DFT results

We ran ωB97M-V//r2SCAN+rVV10 on H2S adsorbed on AlN(0001), with NH2 on three in four of the top Al atoms and NH3 on the rest (coverage 1.00 per nm², intact) (remark: not checked against measurements; the slab has an unscreened polarization field) and found that its adsorption energy (negative if bound) is -0.23 eV.
When initially clean NiAl(110) after adsorption of 1.1 O atoms per nm² (cell area 0.92 nm²) is calculated with r2SCAN+rVV10, the mean Bader charge (added O bonded to 2 Al and 1 Ni) is -1.57 e, the mean O-Ni bond length (added O bonded to 2 Al and 1 Ni) is 1.963 Å and the mean O-Al bond length (added O bonded to 2 Al and 1 Ni) is 1.798 Å.
When the etch step (*O)Si(CH3)3 + HI(g) → (*O)SiI(CH3)2 + CH4(g) (HI replacing CH3) on methyl-capped low-cristobalite SiO2(101) with 2.4 trimethylsiloxyl groups and 2.4 OH per nm² (cell area 1.63 nm²) is calculated with HSE06-D3(BJ)//r2SCAN+rVV10 (remark: not checked against measurements), the adsorption energy before reaction (negative if bound) is -0.23 eV, the reaction energy (from the separated reactants to the separated products) is -1.11 eV, the reaction energy (from the separated reactants to the separated products, at the best site found) is -1.19 eV, the reaction energy (from the separated reactants to the adsorbed products, before desorption) is -1.30 eV and the desorption energy of the gaseous product is 0.19 eV.
We ran r2SCAN-D4//ωB97X-D3(BJ) on dissociative electron attachment to gas-phase OsO3F2 yielding F⁻ and OsO3F (remark: not checked against measurements) and found that its thermochemical threshold energy at 0 K is 0.10 eV.
When CH2N adsorbed on N/Ti-terminated TiN(100) is calculated with rev-vdW-DF2, the net Bader charge on the adsorbate is -0.56 e, the work function change on adsorption (one adsorbate per 1.07 nm²) is 0.19 eV and the highest harmonic wavenumber of the adsorbate is 2861 cm-1.
We ran rev-vdW-DF2 on the reaction MoH2Cp2* → MoH2(Cp)* + (Cp)* on Mo(321) (remark: this method puts whole depositions too far uphill) and found that its reaction energy (each species adsorbed separately) is -1.69 eV.
When gaseous ZnH(NH2) (name: amidohydridozinc) is calculated with binary-encounter-Bethe (BEB) theory on Hartree-Fock orbitals with an ωB97M-V threshold (remark: not checked against measurements), the total electron-impact ionization cross section at 10 eV is 0.0989 Å², the total electron-impact ionization cross section at 12 eV is 0.405 Å², the total electron-impact ionization cross section at 15 eV is 1.16 Å², the total electron-impact ionization cross section at 20 eV is 2.39 Å², the total electron-impact ionization cross section at 30 eV is 4.12 Å² and the total electron-impact ionization cross section at 50 eV is 5.62 Å².
When the reaction AlCpI2* → AlCpI* + I* on Al-terminated θ-CuAl2(001) is calculated with harmonic transition-state theory on rev-vdW-DF2 (remark: this method missed its lab check on barriers; an adsorbate has partly split), the log10 of the forward rate constant in s⁻¹ (200 °C) is 10.3, the log10 of the forward rate constant in s⁻¹ (300 °C) is 10.6 and the log10 of the forward rate constant in s⁻¹ (400 °C) is 10.8.
When the GeHF⁺ + H + 2e⁻ channel in electron ionization of gaseous GeH2F is calculated with r2SCAN-D4//ωB97X-D3(BJ) (remark: not checked against measurements), the thermochemical threshold energy at 0 K is 11.60 eV.
When the gas-phase dissociative ionization e⁻ + TaO(OMe) → Ta(OMe) + O⁺ + 2 e⁻ is calculated with ωB97M-V//ωB97X-D3(BJ) (remark: not checked against measurements; spin-contaminated), the thermochemical threshold energy at 0 K is 21.79 eV.
When Ni on C's site in 4H-SiC [P63mc] (4H polytype, quasi-cubic (k) C site, neutral, 1e20 defects/cm³) is calculated with r2SCAN + T-matrix and Boltzmann transport (remark: this method missed its lab check), the mean phonon-defect scattering rate from the force-constant change alone (2 THz) is 2.6 ns⁻¹, the mean phonon-defect scattering rate from the force-constant change alone (3 THz) is 22 ns⁻¹, the mean phonon-defect scattering rate from the force-constant change alone (4 THz) is 170 ns⁻¹, the mean phonon-defect scattering rate from the force-constant change alone (6 THz) is 230 ns⁻¹, the mean phonon-defect scattering rate from the force-constant change alone (8 THz) is 210 ns⁻¹ and the mean phonon-defect scattering rate from the force-constant change alone (12 THz) is 140 ns⁻¹.
We ran vdW-DF2 on PCl3 on unpassivated, bare Rh(111) (coverage 1.01 per nm², reacted: split into P (on Rh) and 3 × Cl (on Rh), 3 P-Cl bonds opened) (remark: the same calculation in r2SCAN+rVV10 missed its lab check; other products may be lower) and found that its reactive adsorption energy from the gas (negative if exothermic) is -4.07 eV.
When interstitial nickel (Ni_{i}) in zirconium(III) nitride [Fm-3m, no. 225] is calculated with r2SCAN meta-GGA, the Bader charge of Ni is 0.18 e, the magnetic moment of Ni is 0.0 μB, the relaxation volume is 14.4 Å³, the shortest Ni-N distance is 2.02 Å and the shortest Ni-Zr distance is 2.28 Å.
We ran scalar-relativistic r2SCAN on an isolated pair of neutral Sb and Tl atoms (lowest electronic state found, spin-unrestricted) and found that its expectation value of S² (1.5 Å apart) is 0.00, its expectation value of S² (1.6 Å apart) is 0.00, its expectation value of S² (1.8 Å apart) is 0.00, its expectation value of S² (2 Å apart) is 0.00, its expectation value of S² (2.2 Å apart) is 2.01 and its expectation value of S² (2.4 Å apart) is 2.01.
We ran LAK on r2SCAN geometries on F-43m 3C-SiC with 1.56% P occupancy of the Si site (7.6×10²⁰ cm⁻³) (non-SOC calculation, ordered array of neutral impurities, host at its undoped r2SCAN lattice constants) (remark: not checked against measurements) and found that its number of free electrons per dopant is 1.
We ran r2SCAN meta-GGA on the recoil ejection of SiH from the surface of H-terminated Si(111) (one H per surface Si atom) (SiH group with 3 Si–Si bonds to the solid and its Si at 1.50 Å below the outermost atom, launched as a whole along the outward normal, 1.15 nm² surface cell, T = 0 K) and found that its mean length of its Si-Si bonds to the surface (before the kick) is 2.35 Å, its Si-H bond length within the group (before the kick) is 1.50 Å and its total Bader charge of the group (before the kick) is 0.05 e.
When Nb(N(CH3)2)5 on the Si termination of NbSi2(10-12) is calculated with r2SCAN+rVV10//rev-vdW-DF2 (remark: the same calculation in rev-vdW-DF2 missed its lab check), the adsorption energy (negative if bound) is -1.00 eV and the formation energy (against Nb(s), CH4(g), NH3(g) and H2(g)) is 9.11 eV.
When the transition state of the gas-phase silylation Rh(C2H4)2Cp + SiH4 → Rh(C2H4)2(SiH3) + CpH (singlet path, step 1 of 2) is calculated with ωB97X-D3(BJ), the magnitude of the imaginary frequency is 134 cm-1, the Rh-H distance (additional bond between the two reactants) is 2.07 Å, the Rh-H Mayer bond order (additional bond between the two reactants) is 0.14 and the total Hirshfeld charge on the first reactant's atoms is 0.06 e.
We ran B2GP-PLYP-D3(BJ)//ωB97X-D3(BJ) on the gas-phase dissociative ionization e⁻ + C6H5Cl → C6H4Cl (SMILES Clc1[c]cccc1) + H⁺ + 2 e⁻ (parent molecule: chlorobenzene) (remark: this method's mean absolute error is over its lab check's limit) and found that its thermochemical threshold energy at 0 K is 18.44 eV.
When CH3 on S's site in free-standing monolayer 2H-WS2 is calculated with HSE06 hybrid DFT (remark: the same atoms are lower as another defect; a lower bound, as the guest's own compounds aren't counted; not checked against measurements), the formation energy when neutral (W-rich, with C from graphite and H from H2 gas) is 2.00 eV and the formation energy when neutral (S-rich, with C from graphite and H from H2 gas) is 3.37 eV.
We ran scalar-relativistic r2SCAN on the copper–mercury neutral-atom pair in isolation (pair potential normalized to the Coulomb repulsion of the bare nuclei, lowest electronic state obtained) (remark: not checked against measurements) and found that its screening function (1.4 Å apart) is 0.00130, its screening function (1.5 Å apart) is 0.000877, its screening function (1.6 Å apart) is 0.000578, its screening function (1.8 Å apart) is 0.000223, its screening function (2 Å apart) is 5.7e-05 and its screening function (2.2 Å apart) is -1.52e-05.
We ran HSE06 hybrid DFT on oxygen vacancy in TaN(001)/a-Al2O3/TaN(001) stack with oxygen content raised by 4.8 atoms per nm² (distance to the outermost electrode plane 2.0 Å, interface 2, neighbours: 1 Al, 1 Ta, sheet density 8.0×10¹³ cm⁻²) (remark: one site in one model; only metastable here; includes a wider rearrangement of the stack; only its sign was checked against measurements) and found that its shift of the electron barrier (positive if the effective work function rises) is 0.04 eV.
We ran LAK on r2SCAN geometries on an O atom (neighbours Ga at 1.88 Å (which has 4 O), Ga at 1.95 Å (4 O), Ga at 2.02 Å (4 O); 1.68 Å from the defect) at an O vacancy (charge +2; the missing O was bonded to 1 In and 2 Ga; nearest metals Ga at 1.9 Å, Ga at 2.0 Å, In at 2.4 Å, Ga at 3.3 Å and Ga at 3.5 Å) in low-density a-InGaZnO4 (ρ = 4.75 g/cm³) (remark: such values missed their lab check; a learned potential made the glass) and found that its quadrupole coupling C_Q of ¹⁷O is 5.49 MHz and its field-gradient asymmetry η is 0.33.
We ran r2SCAN+rVV10 on an adsorbed Rh monomer at a type-B step (triangular microfacet) on Cu(111) (remark: this method missed its lab check on barriers; the adatom is metastable, as it's lower once it enters or rearranges the surface) and found that its hopping barrier on the upper terrace is 0.040 eV, its hopping barrier along the step's foot is 0.431 eV, its barrier for descending the step by a hop, from its upper edge is 0.810 eV, its Ehrlich-Schwoebel barrier by a hop (descent saddle less terrace saddle) is 0.711 eV, its barrier for descending the step by exchange, from its upper edge is 0.011 eV and its Ehrlich-Schwoebel barrier by exchange (descent saddle less terrace saddle) is -0.088 eV.
When an extra Li atom in amorphous La2O3 (charge +1, mean over cells' lowest sites) is calculated with r2SCAN meta-GGA (remark: a learned potential made the glass), the Bader charge of Li is 0.88 e and the net spin moment is 0 μB.
When the initial uptake of (2,4-dimethylpentadienyl)(ethylcyclopentadienyl)ruthenium after the inhibitor acetylacetone (enol) (100 Pa; a full layer wherever it stays) on pristine TiN(100) against an amorphous SiO2 surface carrying 4.1 OH groups per nm² (p_precursor = 10 Pa) is calculated with transition-state theory on optB88-vdW//r2SCAN+rVV10 (no better than guessing on published processes) (remark: r2SCAN+rVV10 missed its lab check on sticking probabilities; first steps on ideal surfaces, not a film's selectivity; one patch of a glass that a learned potential made; the slab has a lower form; this approach missed its lab check on selectivity; uptake on SiO2 is rough; uptake on TiN(100) is rough), the log10 of the uptake rate on TiN(100) over that on SiO2 (250 °C) is -47.0 and the log10 of the uptake rate on TiN(100) over that on SiO2 (350 °C) is -40.5.
We ran r2SCAN meta-GGA on C on O's site next to C on O's site in monoclinic ZrO2 [P21/c] (charge -2, on the O site with 4 Zr at 2.15 to 2.27 Å and the O site with 3 Zr at 2.05 to 2.16 Å) (remark: such values missed their lab check) and found that its initial-state O 1s binding-energy shift from the perfect crystal (one atom 2.7 Å from the defect's centre) is -0.58 eV, its initial-state O 1s binding-energy shift from the perfect crystal (one atom 2.8 Å from the defect's centre) is -0.48 eV, its initial-state O 1s binding-energy shift from the perfect crystal (one atom 3.0 Å from the defect's centre) is -0.37 eV, its initial-state O 1s binding-energy shift from the perfect crystal (one atom 3.1 Å from the defect's centre) is -0.38 eV, its initial-state O 1s binding-energy shift from the perfect crystal (one atom 3.2 Å from the defect's centre) is -0.17 eV and its initial-state O 1s binding-energy shift from the perfect crystal (one atom 3.3 Å from the defect's centre) is -0.25 eV.
When the calcium–xenon neutral-atom pair in isolation (lowest electronic state found, relative to the separated-atom limit) is calculated with scalar-relativistic PBE0 (remark: not checked against measurements), the interaction energy (0.6 Å apart) is 1054.0 eV, the interaction energy (0.7 Å apart) is 635.7 eV, the interaction energy (0.8 Å apart) is 411.3 eV, the interaction energy (0.9 Å apart) is 280.0 eV, the interaction energy (1 Å apart) is 195.6 eV and the interaction energy (1.1 Å apart) is 136.9 eV.
When an O atom (of a hydroxyl; neighbours Ga at 1.83 Å (which has 4 O), In at 2.16 Å (6 O); H at 0.979 Å; 0.98 Å from the defect) at interstitial H (charge -1; as a hydroxyl; nearest metals Ga at 2.3 Å, In at 2.6 Å, Ga at 2.7 Å, In at 3.0 Å and Ga at 3.5 Å) in amorphous InGaO_x (In/Ga = 2/1) is calculated with r2SCAN meta-GGA (remark: such values missed their lab check; a learned potential made the glass; it may ionize in a larger cell; metals trap two of the electrons, and in HSE06 such forms are almost never as stable as charge +1; includes a lasting rearrangement of the glass; the sign means little, as η is near 1), the quadrupole coupling C_Q of ¹⁷O is 5.90 MHz and the field-gradient asymmetry η is 0.96.
We ran RPBE//rev-vdW-DF2 on Br-covered Al3Ta(110) surface with Al termination (atomic Br adlayer) (A = 1.4 nm²) (remark: not checked against measurements; the surface itself rearranges; lies above a mixture of thinner and denser layers in rev-vdW-DF2) and found that its mean formation energy per adsorbate (7.2 per nm², against Br2(g)) is -1.52 eV.
When BuPO3H2 adsorbed on amorphous HfO2 with 6.7 OH per nm² (coverage 0.42 per nm², intact) is calculated with rev-vdW-DF2//r2SCAN+rVV10 (remark: not checked against measurements; one small patch, and a learned potential made the glass; at best metastable, as a reacted form is lower in r2SCAN+rVV10), the adsorption energy (negative if bound) is -1.76 eV.
We ran scalar-relativistic ωB97M-V on the chlorine–germanium neutral-atom pair in isolation (lowest electronic state found, relative to the separated-atom limit) (remark: not checked against measurements) and found that its interaction energy (1.8 Å apart) is -2.314 eV and its interaction energy (2 Å apart) is -3.827 eV.